LaAu3Sn2 in P6/mmm by r2SCAN meta-GGA -> magnetic moment 0.00 Bohr magnetons per atom
La6P5 in C2/m by r²SCAN+rVV10 (remark: the magnetic order is undecided) -> magnetic moment 0.10 Bohr magnetons per atom
Tb2SnTe in I41/amd by r2SCAN meta-GGA (remark: 4f moments left out) -> magnetic moment 0.00 Bohr magnetons per atom
magnesium germanium phosphide in I-42d by r2SCAN meta-GGA -> magnetic moment 0.00 Bohr magnetons per atom
ScWN3 in R3c by r2SCAN meta-GGA -> magnetic moment 0.00 Bohr magnetons per atom
Mg8CdIr7F48 in R-3 by r2SCAN meta-GGA (remark: the magnetic order is undecided) -> magnetic moment 0.14 Bohr magnetons per atom
rhodium diarsenide in P21/c by vdW-DF-cx -> magnetic moment 0.00 Bohr magnetons per atom
Mg2ZnSe2S in Cmc21 by HSE06+D3 -> magnetic moment 0.00 Bohr magnetons per atom